First-principles data

the gas-phase dissociation [AlF3]2 → AlF3 + AlF3 / B2GP-PLYP-D3(BJ)//ωB97X-D3(BJ) (remark: not checked against measurements) / BDE at 0 K: 2.10 eV
gas-phase dissociation ReO(NMe2) → Re(NMe2) + O / r2SCAN-D4//ωB97X-D3(BJ) (remark: not checked against measurements) / BDE at 0 K: 7.41 eV
H atom loss from gaseous MgH(OH) to form Mg(OH) / PBE0-D3(BJ)//ωB97X-D3(BJ) (remark: not checked against measurements) / BDE at 0 K: 2.79 eV
Cl atom loss from gaseous ZrClBr₂ to form ZrBr₂ / ωB97M-V//ωB97X-D3(BJ) (remark: not checked against measurements) / BDE at 0 K: 5.24 eV
the gas-phase dissociation HfCl3Br → HfCl3 + Br / CCSD(T)//ωB97X-D3(BJ) (remark: not checked against measurements) / BDE at 0 K: 4.50 eV
gas-phase dissociation Mo(MeCp)(CO)2(NO) → Mo(MeCp)(CO)(NO) + CO / r2SCAN-D4//ωB97X-D3(BJ) (remark: not checked against measurements) / BDE at 0 K: 2.42 eV
gas-phase dissociation Mo(NtBu)H2 → Mo(NtBu)H + H / CCSD(T)//ωB97X-D3(BJ) (remark: not checked against measurements; some of this molecule's thresholds have a large triples correction) / BDE at 0 K: 2.81 eV
the gas-phase dissociation CoMe(CO)4 → CoMe(CO)3 + CO / B2GP-PLYP-D3(BJ)//ωB97X-D3(BJ) (remark: not checked against measurements; a ground state's spin is unsure) / BDE at 0 K: 1.75 eV